DFT results

Q: What does r2SCAN meta-GGA give for InRh2Li6 (R-3m)?
A: The net magnetization is 0.0 Bohr magnetons per atom.